calcium titanium oxide (space group R3c, No. 161) / evGW0@r2SCAN / calculated band gap 5.04 eV; vs experimental value: CaTiO3 (Pnma): band gap = 3.4 eV (ceramic, approximate)
Zr4GeSn3 (space group P-43m) / HSE / calculated band gap 0.22 eV